Calculated properties

MgTiSiO5 (Cc) by r2SCAN meta-GGA => formation energy -3.10 eV/atom
CsCuPuTe3 (Cmcm) by r²SCAN+rVV10 => sizes of spin moments (with spin-orbit coupling, Pu) 4.33 μB